Simulation summary

* As4 Fe1 Mn8 Ni3 [P-43m]: optPBE-vdW (remark: doubtful: it includes the strain energy of another functional's geometry) enthalpy of mixing ΔH_mix from the F-43m end members Mn2FeAs and Mn2NiAs 2.615 meV atom⁻¹